Q: What does PBE give for the (0001) face of hexagonal BiRb3 (No. 194) (11.6 Å film)?
A: The VBM depth below vacuum is 2.19 eV.

Q: What does r2SCAN give for BaSrCa4F12 (C2/m) (remark: doubtful: it includes the strain energy of another functional's geometry)?
A: The energy relative to the composition-weighted average of BaCa2F6 and SrCa2F6 in their Immm forms is 2.441 meV atom⁻¹.

Task: estimate the PET-OMAD-S (machine-learned potential) result for orthorhombic GaIn2Au3Sb2 (No. 25).
Answer: E_f -0.03 eV/atom

Task: estimate the r2SCAN result for a neutral Zn vacancy (VZn) (site 1 of 2) in monoclinic ordered Mg0.5Cd0.25Zn0.25O (No. 8) (32-atom cell).
Answer: total spin magnetic moment of the cell 2 μ_B and maximum site-projected spin moment 0.331 μ_B